Computed values

When Si2Cl6 adsorbed on Si-terminated IrSi(011) (axes b < a < c) precovered with 3.8 PF3 per nm² (in-plane cell area 1.57 nm²) is calculated with optB88-vdW//rev-vdW-DF2 (remark: the same calculation in rev-vdW-DF2 missed its lab check on clean surfaces), the adsorption energy E_ads (negative = bound) is -0.76 eV and the coverage-induced change in adsorption energy from the clean surface (positive if weaker) is -0.04 eV. We ran RPBE//rev-vdW-DF2 on CH3CH(CH3)OH adsorbed on Mo(110) precovered with 5.3 I per nm² (1.12 nm² cell) (remark: the same calculation in rev-vdW-DF2 missed its lab check on clean surfaces) and found that its adsorption energy E_ads (negative = bound) is 0.43 eV and its coverage-induced change in adsorption energy from the clean surface (positive if weaker) is 0.56 eV. When Zr(NEtMe)4 adsorbed on Ge(100)-(2×1), with one H on each dimer atom (non-dissociative adsorption, θ = 0.39 nm⁻²) is calculated with HSE06-D3//r²SCAN+rVV10 (remark: not checked against measurements), the adsorption energy (negative if bound) is -0.92 eV. When EtOH adsorbed on AlN(0001), with OH on three in four of the top Al atoms and H2O on the rest (non-dissociative adsorption, θ = 1.00 nm⁻²) is calculated with HSE06-D3//r²SCAN+rVV10 (remark: not checked against measurements; the slab has an unscreened polarization field; the surface is metastable, as it has a lower form), the adsorption energy (negative if bound) is -0.80 eV. When EtSH adsorbed on 4H-SiC(000-1), with one H on each top C atom (coverage 1.02 per nm², intact) is calculated with r²SCAN+rVV10 (remark: not checked against measurements), the adsorption energy (negative if bound) is -0.30 eV. When CCTBA on a clean Ir(111) surface (non-dissociative adsorption, θ = 0.63 nm⁻²) is calculated with r²SCAN+rVV10 (remark: this method missed its lab check; partly dissociated, with a bond stretched by over 18%; at best metastable, as a reacted form is lower in r2SCAN+rVV10), the adsorption energy (negative if bound) is -6.00 eV. We ran r²SCAN+rVV10//rev-vdW-DF2 on SiHCl₃* on Si-terminated TaSi₂(101̄2) precovered by CH₃* at 7.9 nm⁻² (in-plane cell area 1.53 nm²) (remark: the same calculation in rev-vdW-DF2 missed its lab check on clean surfaces; the surface itself rearranges; the layer has a lower arrangement that the search missed) and found that its adsorption energy E_ads (negative = bound) is -0.40 eV. When N2H4 adsorbed on a free monolayer of MoS2, with one top S in 16 missing (coverage 0.72 per nm², intact) is calculated with ωB97M-V//r²SCAN+rVV10 (remark: not checked against measurements), the adsorption energy (negative if bound) is -0.42 eV. When Al(Me-amd)(CH₃)₂ adsorbed on Al-terminated Ni₂Al₃(101̄1) (Me-amd: N,N'-dimethylacetamidinate) is calculated with RPBE//rev-vdW-DF2 (remark: the same calculation in rev-vdW-DF2 missed its lab check), the adsorption energy E_ads (negative = bound) is -0.51 eV and the formation energy (reference phases: Al(s), CH₄(g), NH₃(g), H₂(g)) is 5.13 eV. When NiCl₂ on Ni/Si-terminated NiSi(111) with 5.2 preadsorbed I atoms/nm² (in-plane cell area 1.16 nm²) is calculated with RPBE//rev-vdW-DF2 (remark: the same calculation in rev-vdW-DF2 missed its lab check on clean surfaces; the layer rearranges into a higher form than its reference, and a lower one may exist; it may split as it lands), the adsorption energy E_ads (negative = bound) is -1.17 eV and the coverage-induced change in adsorption energy from the clean surface (positive if weaker) is 1.78 eV. We ran optB88-vdW//rev-vdW-DF2 on CpH adsorbed on Al-terminated D023-ZrAl3(110) (remark: the same calculation in rev-vdW-DF2 missed its lab check) and found that its adsorption energy E_ads (negative = bound) is -1.25 eV and its ΔE_form (ref. CH₄(g) and H₂(g)) is 4.73 eV. When adsorbed CHF₃ on θ-phase TaN(0001) with every next-layer N site taken by NH (non-dissociative adsorption, θ = 1.12 nm⁻²) is calculated with r²SCAN+rVV10 (remark: not checked against measurements; an idealized termination), the adsorption energy (negative if bound) is -0.30 eV. When atomic N adsorbed on bare diamond(100), with symmetric dimers (2×1) (areal density of adsorbates: 0.99 nm⁻²) is calculated with r²SCAN+rVV10 (remark: this method missed its lab check), the adsorption energy (negative if bound) is -3.90 eV and the ΔE_ads relative to ½ N₂(g) is 0.89 eV. We ran optB88-vdW//rev-vdW-DF2 on SiH₄ adsorbed on the Cp-precovered, Co/Si-terminated CoSi(100) surface (1.9 Cp/nm²) (in-plane cell area 1.56 nm²) (remark: the same calculation in rev-vdW-DF2 missed its lab check on clean surfaces) and found that its adsorption energy E_ads (negative = bound) is -1.10 eV. We ran rev-vdW-DF2 on SiBr3N(CH3)2 adsorbed on Si-terminated ZrSi2(021) (axes c < a < b) (remark: this method missed its lab check) and found that its adsorption energy E_ads (negative = bound) is -0.77 eV and its formation energy against CH₄(g), NH₃(g), SiH₄(g), HBr(g) and H₂(g) is -1.72 eV. We ran RPBE//rev-vdW-DF2 on MoF5 adsorbed on Si-terminated Mo3Si(110) precovered with 17.7 Si per nm² (1.35 nm² cell) (remark: the same calculation in rev-vdW-DF2 missed its lab check on clean surfaces; the surface itself rearranges; the search may have missed a lower arrangement of the layer) and found that its adsorption energy E_ads (negative = bound) is -0.68 eV. We ran r²SCAN+rVV10//rev-vdW-DF2 on Al(N(CH3)2)2(acac) adsorbed on Al/Cu-terminated η2-CuAl(001) (axes b < c < a) (acac: acetylacetonate) (remark: the same calculation in rev-vdW-DF2 missed its lab check) and found that its adsorption energy E_ads (negative = bound) is -3.38 eV and its formation energy relative to Al(s), CH₄(g), H₂O(g), NH₃(g) and H₂(g) is 4.51 eV. When AsH₃ adsorption on GaN(0001) covered by OH on 0.75 and H₂O on 0.25 of the top Ga atoms (non-dissociative adsorption, θ = 0.95 nm⁻²) is calculated with rev-vdW-DF2//r²SCAN+rVV10 (remark: not checked against measurements; the slab has an unscreened polarization field; the surface is metastable, as it has a lower form), the adsorption energy (negative if bound) is -0.18 eV. We ran HSE06-D3//r²SCAN+rVV10 on ZrCl₄ on clean Si(111)-(2×2) with adatoms and rest atoms (non-dissociative adsorption, θ = 0.65 nm⁻²) (remark: the same calculation in r2SCAN+rVV10 missed its lab check; partly dissociated, with a bond stretched by over 18%; at best metastable, as a reacted form is lower in r2SCAN+rVV10) and found that its adsorption energy (negative if bound) is -1.69 eV. When WOF₃ adsorbed on (112)-oriented, Si-terminated tetragonal WSi₂ after prior adsorption of 12.9 O atoms/nm² (in-plane cell area 1.24 nm²) is calculated with RPBE//rev-vdW-DF2 (remark: the same calculation in rev-vdW-DF2 missed its lab check on clean surfaces; the surface itself rearranges; the layer rearranges into a higher form than its reference, and a lower one may exist; may include a further rebuilding of the surface), the adsorption energy E_ads (negative = bound) is -0.01 eV. When Zn(C₂H₅)₂ adsorbed on O-precovered Ru(0001) with 9.8 O atoms per nm² (in-plane cell area 1.02 nm²) is calculated with r²SCAN+rVV10//rev-vdW-DF2 (remark: the same calculation in rev-vdW-DF2 missed its lab check on clean surfaces; it may split as it lands), the adsorption energy E_ads (negative = bound) is -1.54 eV. We ran RPBE-D3//r²SCAN+rVV10 on Ta(NtBu)(NEt2)3 adsorbed on bare Si0.5Ge0.5(100), with buckled dimers (p(2×2)) (non-dissociative adsorption, θ = 0.41 nm⁻²) (remark: the same calculation in r2SCAN+rVV10 missed its lab check; partly dissociated, with a bond stretched by over 18%; one random arrangement of the alloy) and found that its adsorption energy (negative if bound) is -1.89 eV. We ran optB88-vdW//rev-vdW-DF2 on atomic Cl adsorbed on Si-terminated C54-TiSi2(111) precovered with 1.7 C6H6 per nm² (in-plane cell area 1.82 nm²) (remark: the same calculation in rev-vdW-DF2 missed its lab check on clean surfaces) and found that its adsorption energy E_ads (negative = bound) is -3.36 eV. We ran ωB97M-V//r²SCAN+rVV10 on Ta(NMe2)5 adsorbed on bare In0.5Ga0.5As(110) (non-dissociative adsorption, θ = 0.51 nm⁻²) (remark: the same calculation in r2SCAN+rVV10 missed its lab check; the alloy is an ordered stand-in) and found that its adsorption energy (negative if bound) is -1.56 eV. When adsorbed Ni(PF₃)₄ on NiAl(110) (mixed Al/Ni termination, PF₃ precoverage 1.8 nm⁻²) (in-plane cell area 1.64 nm²) is calculated with r²SCAN+rVV10//rev-vdW-DF2 (remark: the same calculation in rev-vdW-DF2 missed its lab check on clean surfaces), the adsorption energy E_ads (negative = bound) is -0.67 eV and the coverage-induced change in adsorption energy from the clean surface (positive if weaker) is -0.15 eV. When InMe3 adsorbed on α-cristobalite SiO2(101) with 4.9 NH2 per nm² (non-dissociative adsorption, θ = 0.61 nm⁻²) is calculated with ωB97M-V//r²SCAN+rVV10 (remark: not checked against measurements; the surface is metastable, as it has a lower form), the adsorption energy (negative if bound) is -1.12 eV. We ran r²SCAN+rVV10//rev-vdW-DF2 on Rh(CH₂CHCH₂)(CO)₂ adsorbed on a MnP-type RhSi(011) slab (axes b < a < c), Si-terminated and precovered with 7.6 I per nm² (in-plane cell area 1.58 nm²) (remark: the same calculation in rev-vdW-DF2 missed its lab check on clean surfaces; an adsorbed state may be short-lived) and found that its adsorption energy E_ads (negative = bound) is -0.71 eV. We ran ωB97M-V//r²SCAN+rVV10 on W(CO)6 adsorbed on hydroxylated rutile SnO2(110), with 4.7 terminal OH and 4.7 bridging OH per nm² (coverage 0.78 per nm², intact) (remark: not checked against measurements; depends on the slab's thickness) and found that its adsorption energy (negative if bound) is -0.46 eV. We ran optB88-vdW//rev-vdW-DF2 on NH₃ adsorbed on a (211) rhodium surface already carrying 1.7 ethylcyclopentadienyl ligands per square nanometer (in-plane cell area 1.78 nm²) (remark: the same calculation in rev-vdW-DF2 missed its lab check on clean surfaces) and found that its adsorption energy E_ads (negative = bound) is -0.99 eV. When atomic Cl adsorbed on Si-terminated CoSi2(111) precovered with 3.4 acac per nm² (1.49 nm² cell, acac: acetylacetonate) is calculated with optB88-vdW//rev-vdW-DF2 (remark: the same calculation in rev-vdW-DF2 missed its lab check on clean surfaces; the surface itself rearranges; the layer has a lower arrangement that the search missed), the adsorption energy E_ads (negative = bound) is -3.59 eV. We ran rev-vdW-DF2//r²SCAN+rVV10 on SiH₃(NiPr₂) on hydroxylated β-Ga₂O₃(010) with 5.8 μ1-OH and 5.8 bridging OH per nm² (non-dissociative adsorption, θ = 0.73 nm⁻²) (remark: not checked against measurements) and found that its adsorption energy (negative if bound) is -0.76 eV. We ran r²SCAN+rVV10 on SiMe3(OH) adsorbed on bare monoclinic ZrO2(-111) (non-dissociative adsorption, θ = 0.75 nm⁻²) (remark: not checked against measurements; at best metastable, as a reacted form is lower in r2SCAN+rVV10) and found that its adsorption energy (negative if bound) is -1.73 eV.